With r2SCAN, we obtain for AgZn<sub>2</sub>Al<sub>2</sub> (R-3m, no. 166) a modulus of rigidity (G) of 39 GPa and a Young modulus of 104 GPa.
With r2SCAN, we obtain for SrAuAl<sub>4</sub>Ge<sub>2</sub> (R-3m, no. 166) a mean atomic volume of 21.2 Å3/atom.
Calculations on CuMg<sub>2</sub>AlSe<sub>4</sub> (I-42m, no. 121) with HSE06 with spin-orbit coupling where it matters, averaged at 300 K, over all directions yield a ⟨m<sub>h</sub>*⟩ (HSE06) of 1.77 m_0.
Calculations on Ca<sub>3</sub>Ga<sub>2</sub>O<sub>6</sub> (P2<sub>1</sub>/c, no. 14) with HSE06 yield a calculated band gap of 5.02 eV.
Calculations on the (101) facet of CuZnAuSnS<sub>4</sub> (I-4, no. 82) with r2SCAN+rVV10 yield a surface energy σ of 0.48 J/m^2.
Calculations on Zn<sub>2</sub>Si<sub>2</sub>AsP<sub>3</sub> (C2, no. 5) with HSE06 yield a valence-band N<sub>v</sub>*K* at the HSE06 level of 1.1, a smallest eigenvalue of the HSE06 hole effective mass tensor of 0.27 m_0, a largest principal hole effective mass (HSE06) of 0.78 m_0, a smallest HSE06 direct gap between the top two valence bands near the band edge of 0.06 eV, an assured valence-band Fermi surface complexity factor N<sub>v</sub>*K* from HSE06 of 1.1 and an assured valence-band density of states effective mass at the HSE06 level of 0.46 m_0.
With r2SCAN+rVV10, we obtain for the (010) surface of Tb5SiSe5 (C2/m) a surface energy σ of 0.74 J/m^2.
Calculations on CuMg<sub>2</sub>GaS<sub>4</sub> (Pmn2<sub>1</sub>, no. 31) with the study of doping limits (r2SCAN, against HSE06's band edges) yield a Fermi-level limit for hole doping, measured upward from the top of the valence band of 0.73 eV and an E<sub>CBM</sub> − E<sub>pin</sub> for n-type doping of 0.89 eV.
Calculations on BiScSe (P4/nmm, no. 129) with r2SCAN+rVV10 yield a net magnetic moment μ of 0.00 μB/atom.
With r2SCAN, we obtain for Sc<sub>2</sub>NbNi<sub>9</sub> (P6<sub>3</sub>/mmc, no. 194) a formation energy of -0.36 eV/atom.
With r2SCAN, we obtain for SrAl12O19 (P63/mmc) a mean atomic volume of 9.2 Å3/atom.
Calculations on C15 CaNi<sub>2</sub> with r2SCAN yield a modulus of rigidity (G) of 45 GPa and a Young modulus of 117 GPa.